Calculated properties

The point defect As_Se (next to 2 Mo and 1 Zr) in a sheet of ZrMoSe4 (1 in 24) was studied in r2SCAN, where its lattice constant a equals 3.545 Å, its lattice constant b equals 12.26 Å, its height between the outermost atoms equals 3.410 Å and its change in area per atom equals 1.672 %.